First-principles data

| Crystal | Symmetry | System | Theory | Remark | Surface formation energy [J/m2] |
|---|---|---|---|---|---|
| Sn2Ge3C | P3m1 | (11-20) surface plane, 7.9 Å film | optB88-vdW | doubtful: it includes the strain energy of another functional's geometry | 0.73 |
| BaLaPd2P2 | P-3m1 | (11-20) surface, 8.4 Å film | DFT (PBEsol) | - | 1.20 |
| Mo2Ru3Ni | P3m1 | (11-20) surface plane, 6.8 Å film | r2SCAN meta-GGA | - | 2.84 |
| CaRuGa2 | Pnma | (100) surface plane, 11.0 Å film | HSE06 hybrid DFT | doubtful: it includes the strain energy of another functional's geometry | 1.33 |
| CaAg2GaS4 | I-42m | (100) surface plane, 6.8 Å film | r2SCAN meta-GGA | - | 0.41 |
| VWTaC3 | P3m1 | (11-20) surface, 7.6 Å film | r2SCAN meta-GGA | - | 2.95 |
| CaIn2Bi2 | P63/mmc | (10-10) surface plane, 8.0 Å film | DFT-LDA | doubtful: it includes the strain energy of another functional's geometry | 0.74 |
| Nb4Ru5Zn | P4/mmm | (110) surface plane, 4.4 Å film | MACE-MPA-0 (machine-learned potential) | - | 1.77 |
| WCo2Al | P4/mmm | (110) surface plane, 3.8 Å film | MACE-MPA-0 (machine-learned potential) | - | 2.37 |
| MgLa2SnO6 | R-3 | (11-20) surface, 8.5 Å film | HSE06 hybrid DFT | - | 1.11 |
| BaFeCoP2 | I-4m2 | (100) surface plane, 3.7 Å film | PET-OMat-S (machine-learned potential) | - | 1.18 |
| Nb6Mo5Mn | Immm | (001) surface, 20.2 Å film | WC | doubtful: it includes the strain energy of another functional's geometry | 2.95 |
| Ta2NbAl2 | P4/mbm | (101) surface, 12.4 Å film | PET-MAD-S 1.6 (machine-learned potential) | - | 2.70 |
| CaZrP | P4/nmm | (001) surface, 7.7 Å film | DFT (PBEsol) | - | 0.51 |
| HfTiNi2Si2 | R3m | (11-20) surface plane, 6.0 Å film | HSE06 hybrid DFT | doubtful: it includes the strain energy of another functional's geometry | 2.58 |
| Ta2RuN3 | P-62m | (10-10) surface, 17.7 Å film | DFT (PBEsol) | - | 3.30 |
| Hf2In5 | P4/mbm | (100) surface, 10.2 Å film | r2SCAN+SOC | - | 1.24 |
| Rb2PBr5 | I4mm | (100) surface plane, 19.3 Å film | WC | doubtful: it includes the strain energy of another functional's geometry | 0.12 |
| NiVO4 | C2/m | (001) surface, 12.0 Å film | SevenNet-0 (machine-learned potential) | - | 0.35 |
| MnFeNiGa | F-43m | (110) surface plane, 8.0 Å film | TM | doubtful: it includes the strain energy of another functional's geometry | 2.64 |
| TiCu4 | Pnma | (100) surface, 6.7 Å film | HISS | doubtful: it includes the strain energy of another functional's geometry | 1.86 |
| LuB12 | Fm-3m | (001) surface plane, 11.1 Å film | r2SCAN meta-GGA | - | 3.95 |
| RhCo3Pt | R3m | (11-20) surface plane, 5.2 Å film | DFT (PBEsol) | - | 2.49 |
| Ti4C2O | C2/m | (001) surface plane, 9.2 Å film | r2SCAN meta-GGA | - | 2.32 |
| CdPo | F-43m | (110) surface plane, 9.5 Å film | DFT (PBEsol) | - | 0.21 |
| NiTa2O6 | P42/mnm | (100) surface plane, 4.7 Å film | r2SCAN+rVV10 | - | 1.52 |
| La2Sc4Ge3O2 | I4/mmm | (101) surface plane, 8.4 Å film | r2SCAN meta-GGA | - | 1.23 |
| VGaO3 | Cmcm | (110) surface, 9.0 Å film | HSE06 hybrid DFT | not the ground state; doubtful: the cell's symmetry or starting geometry may have kept it from a lower structure | 2.16 |
| CaZrP2 | R3m | (11-20) surface plane, 5.7 Å film | DFT (PBEsol) | - | 1.38 |
| Ba2TlPCl2 | P-6m2 | (11-20) surface plane, 6.6 Å film | DFT-LDA | doubtful: it includes the strain energy of another functional's geometry | 0.51 |
| SrNiCuSi | R3m | (11-20) surface plane, 4.0 Å film | DFT-LDA | doubtful: it includes the strain energy of another functional's geometry | 1.58 |
| Ru2CoAl2 | I4/mmm | (001) surface plane, 7.0 Å film | DFT (PBEsol) | - | 1.45 |